With HSE06, we obtain for Ir7Pb6Y4 in #229 a theoretical energy band gap of 0.00 eV.

Calculations on CuIrO4 in #65 with PBEsol (remark: doubtful; without LO-TO splitting) yield a maximum zone-center phonon frequency (no LO-TO splitting) of 695 cm⁻¹.